First-principles data

IrAl (Pm-3m), free-standing 0.8 nm diameter [110] nanowire, 16 atoms per repeat, as Al8Ir8 | r²SCAN | mean change in bond length after relaxation, relative to the as-cut structure -1.6 % | max. NW cross-sectional width (nucleus to nucleus) 6.6 angstrom
amorphous oxide with a metal composition of In:Ga:Zn = 1:4:1, O atom (bonded to 3 Ga; 3.98 Å from the defect) at an O vacancy (charge 0; the missing O was bonded to 1 In and 1 Ga; nearest metals Ga at 1.6 Å, In at 1.7 Å, Ga at 2.8 Å, Zn at 3.0 Å and Ga at 3.7 Å) | HSE06 on r²SCAN geometries (remark: such values missed their lab check; a learned potential made the glass) | ¹⁷O QCC (C_Q) 5.49 MHz